1. CuGaW2O8 in P2, -3% biaxial strain in the (001) plane: PBE (remark: doubtful) harmonic mean of the directional hole effective masses 2.071 m_0
2. ordered Mg$_{0.5}$Zn$_{0.5}$Se in No. 156: PBEsol harmonic mean of the directional hole effective masses 0.342 m_0, Hill shear modulus 19.10 GPa, E$_{Hill}$ 51.33 GPa, elastic stiffness c11 82.31 GPa, elastic stiffness c12 43.15 GPa
3. Sn3PtS6Se2 in Cm, at 2 GPa: PBE+D3(BJ) harmonic mean of the directional hole effective masses 0.532 m_0
4. WMoS2Se2 in Cm, +1.5% biaxial strain in the (100) plane: r2SCAN+D3(BJ) harmonic mean of the directional hole effective masses 0.705 m_0, elastic strain energy 6.659 meV/atom, average in-plane stress (tensile positive) 3.736 GPa
5. SnGe2Si7 in R3m: LAK harmonic mean of the directional hole effective masses 0.240 m_0
6. Cd4S3Se in R3m, +2% biaxial strain in the (0001) plane, other dimensions held: PBE harmonic mean of the directional hole effective masses 0.297 m_0, elastic strain energy 6.606 meV/atom, average in-plane stress (tensile positive) 2.169 GPa
7. Zr3SiO8 in Amm2, on the lattice of Zr3TiO8: SCAN harmonic mean of the directional hole effective masses 2.905 m_0
8. AgCu3O2 in Cmce, +2% biaxial strain in the (001) plane: LDA harmonic mean of the directional hole effective masses 0.284 m_0, elastic strain energy 1.364 meV/atom
9. potassium lanthanum hafnium oxide KLaHf$_2$O$_6$ in No. 38: SCAN harmonic mean of the directional hole effective masses 1.372 m_0
10. PbGeS2 in Pmc21, -0.5% uniaxial strain along [100]: optB88-vdW harmonic mean of the directional hole effective masses 0.639 m_0, elastic strain energy 0.090 meV/atom, applied uniaxial stress (σ > 0 for tension) -0.229 GPa
11. ordered Si$_{0.5}$Ge$_{0.5}$ in No. 8, +1.5% [010]/[001] shear strain: GFN1-xTB (tight binding) (remark: doubtful: the gap is so narrow that the bands may be inverted) harmonic mean of the directional hole effective masses 0.183 m_0
12. Cd5HgS3Se3 in P3m1: r2SCAN harmonic mean of the directional hole effective masses 0.246 m_0, Hill shear modulus 15.75 GPa, E$_{Hill}$ 43.15 GPa, elastic stiffness c11 81.68 GPa, elastic stiffness c12 44.34 GPa
13. palmierite-type Sr$_3$P$_2$O$_8$, +1% [11$\bar{2}$0] uniaxial strain: PBEsol harmonic mean of the directional hole effective masses 1.977 m_0, elastic strain energy 0.414 meV/atom, applied uniaxial stress (σ > 0 for tension) 1.097 GPa
14. Ti2Si3C5 in P3m1, -0.5% uniaxial strain along [0001]: LDA harmonic mean of the directional hole effective masses 0.822 m_0, elastic strain energy 0.276 meV/atom, applied uniaxial stress (σ > 0 for tension) -1.605 GPa
15. LiF (lithium fluoride), uniaxial ε_[001] = +1.6%, ε$_⊥$ = 0: PBEsol (remark: doubtful) harmonic mean of the directional hole effective masses 2.471 m_0
16. Ga$_3$P$_2$As in No. 9, -2% biaxial strain parallel to (001): PBEsol harmonic mean of the directional hole effective masses 0.185 m_0, elastic strain energy 10.43 meV/atom, average in-plane stress (tensile positive) -3.978 GPa
17. Al$_6$PAs$_2$Sb$_3$ in No. 156: PBE harmonic mean of the directional hole effective masses 0.263 m_0
18. BaSrTi$_2$O$_6$ (BST50) in No. 225, uniaxial ε_[111] = +3%, ε$_⊥$ = 0: PBEsol (remark: doubtful) harmonic mean of the directional hole effective masses 1.157 m_0
19. InGa$_5$P$_3$As$_3$ in No. 6: PBEsol harmonic mean of the directional hole effective masses 0.315 m_0
20. Y2O3 in P21/m, +1.5% biaxial strain in the (010) plane, other dimensions held: PBEsol harmonic mean of the directional hole effective masses 1.189 m_0, elastic strain energy 6.752 meV/atom, average in-plane stress (tensile positive) 5.373 GPa
21. Al6PAs3Sb2 in P3m1, at 2 GPa: r2SCAN harmonic mean of the directional hole effective masses 0.291 m_0
22. ordered Hf$_{0.5}$Zr$_{0.5}$O$_2$ in No. 115, at 3 GPa: LDA harmonic mean of the directional hole effective masses 1.098 m_0
23. Na2CoSnO4 in C2/m, +2% biaxial strain in the (001) plane: PBE (remark: doubtful: the gap is so narrow that the bands may be inverted) harmonic mean of the directional hole effective masses 7.622 m_0
24. cadmium mercury zinc sulfide CdHgZnS$_3$ in No. 44, +2.25% [001]/[100] shear strain: LDA harmonic mean of the directional hole effective masses 0.188 m_0, elastic strain energy 1.116 meV/atom, shear stress τ 0.715 GPa